Simulation summary

We ran PBE on IrPtCu2Al8 (space group P422) and found that its density of states within about 0.4 eV of the Fermi level is 0.393 states/eV per atom and its energy of mixing from PtCuAl4 and IrCuAl4 in the I422 structure is -0.364 meV/atom.